{"compound": "La2SrTe3", "space_group": "Immm, No. 71", "method": "r2SCAN+rVV10", "quadrupole coupling size (La) [MHz]": 4.84, "highest NQR line (La) [MHz]": 1.02}
{"compound": "Cu2Ni15Sc2", "space_group": "R-3m, No. 166", "method": "r2SCAN", "quadrupole coupling size (Cu) [MHz]": 11.6, "highest NQR line (Cu) [MHz]": 5.79}